DFT results

When the (1 1 0) facet of B2 AlPd (12.9 Å thick film) is calculated with r2SCAN meta-GGA, the electronic density of states near the Fermi level (within about 0.2 eV) is 0.324 states/eV per atom.